Simulation summary

crystal & symmetry & theory & B0 [GPa] \\
\hline
Al₂InZn₂ & I4/mmm, tetragonal & PBEsol & 67 \\
I₄InLiNa₂ & I4/mmm, tetragonal & PBEsol & 18 \\
BaGaInTe₄ & P4̄2m, tetragonal & PBEsol & 23 \\
C₈PbSi₇ & P4̄m2, tetragonal & PBEsol & 203 \\
Ga₅ScZn & P4/mmm, tetragonal & HISS & 71 \\
Al₂As₃B₃Sb₂ & Imm2, orthorhombic & PBEsol & 89 \\
Si₂TaTi₂ & P4/mbm, tetragonal & HSE06 & 181 \\
Ru₄VZr₃ & Im3̄m, cubic & SevenNet-0 (machine-learned potential) & 199 \\
Al₃Nb₂Ni & P6₃/mmc, hexagonal & PBEsol & 168 \\
Cl₆SnZn & R3̄, rhombohedral & LDA & 43 \\
NbRu₃Si₄ & R3, rhombohedral & PBEsol & 221 \\
GePt₂SiTi₂ & R3m, rhombohedral & PBEsol & 174 \\
Ag₅Ba₂BiSe₆ & C2/m, monoclinic & PET-MAD-S 1.6+D3(BJ) (machine-learned potential) & 49 \\
Si₄TiW₅ & P4/mmm, tetragonal & PBEsol & 234 \\
Al₂InP₃ & Pmn2₁, orthorhombic & PBEsol & 79 \\
Au₂PtRh₅Zn₄ & I4/mmm, tetragonal & PET-OMAD-S (machine-learned potential) & 196 \\